Computed values

* Mg3Ga (Pmmn), neutral Mg vacancy (site 1 of 2), 32-atom cell, Ga-rich: OFR2 (remark: doubtful: it includes the strain energy of another functional's geometry) E_f -0.10 eV
* orthorhombic Ru4Ni(010) slab (Immm), 3.7 Å film: r2SCAN+rVV10 surface energy γ 3.39 J/m^2
* double perovskite Ba2CdTeO6: DFT (PBEsol) formation energy per atom -2.01 eV atom⁻¹
* rhombohedral Pt2Sn3(10-11) slab (R-3c), 11.1 Å film: DFT (PBEsol) (remark: doubtful) N(E) within ~0.2 eV of E_F 0.548 states/eV per atom